We ran DFT (r2SCAN) on Nb2 S1(100) surface in #129 (slab thickness = 5.0 Å) and found that its electronic density of states near the Fermi level (within about 0.2 eV) is 0.704 states/eV per atom.
We ran DFT (r2SCAN) on C1 Ge3 Si1 in #8 and found that its lattice constant a is 12.03 Å, its lattice parameter b is 3.671 Å, its unit-cell parameter c is 9.007 Å, its D_calc is 4.927 g/cm^3, its ⟨dNN⟩ is 2.142 Å and its β (conventional cell) is 119.0 deg.
We ran BLYP on Na4TcO5 in I4 (remark: doubtful: the cells may be in different spin or electronic states, so their differences needn't come from the stated change) and found that its electronic density of states near the Fermi level (within about 0.4 eV) is 0.450 states/eV per atom.
When a sheet of HfZrS2Te2 is calculated with AM05 (remark: doubtful), the vacuum work function is 4.9 eV.
We ran hybrid DFT (HSE06) on a neutral barium vacancy defect (Vac_{Ba}) in Ba1 Hg1 K1 Sb1 in #216 (32-atom supercell) and found that its calculated largest gap near EF is 0.364 eV.
We ran optPBE-vdW on palladium-site magnesium (Mg_{Pd}) in In7 Pd3 in #229 (1/12 substitution) (remark: doubtful: it includes the strain energy of another functional's geometry) and found that its substitution energy E_sub is 1.4 eV.
When BaMnGa2Ge in P2/m is calculated with vdW-DF-C09, the electronic density of states near the Fermi level (within about 0.4 eV) is 0.391 states/eV per atom.
When cadmium-site indium (In_{Cd}) in chalcopyrite CdSnAs2 (1/8 substitution) is calculated with hybrid DFT (HSE06), the calculated occupied-unoccupied gap is 0.000 eV.
We ran rev-vdW-DF2 on HfTiZr2Se2O10 in Cm and found that its excess enthalpy over a mechanical mixture of Pm HfZrSeO5 and Pm TiZrSeO5 is -1.611 meV/atom.
When a neutral O interstitial in Hf3SiC in Cmcm (30-atom cell) is calculated with DFT (r2SCAN), the electronic density of states near the Fermi level (within about 0.4 eV) is 0.450 states/eV per atom.
We ran DFT (r2SCAN) on In1 Pd6 Sb1 in #187 and found that its lattice constant a is 5.678 Å and its unit-cell parameter c is 4.599 Å.
We ran DFT-PBEsol on Cd3 Hg2 S3 Se2 in #5 and found that its bulk modulus K is 57 GPa.
When hexagonal KLiSO4 is calculated with HSE03, the calculated largest gap near EF is 6.924 eV and the calculated occupied-unoccupied gap is 6.924 eV.
We ran MS-PBEl on Al1 Ba2 Sn3 Zn4 in #115 (remark: doubtful) and found that its electronic density of states near the Fermi level (within about 0.4 eV) is 0.272 states/eV per atom.
When Si6 Ti2 V1(001) surface in #21 (slab thickness = 19.4 Å) is calculated with DFT-PBEsol, the vacuum work function is 3.7 eV.
We ran PET-OMat-S (machine-learned potential) on a neutral Bi interstitial in PtPd3Bi8 in R-3 (24-atom cell, from the pure elements) (remark: doubtful: the cells may differ in a second way, such as a distortion that only some of them made, so their differences needn't come from the stated change) and found that its defect formation energy is 1.4 eV.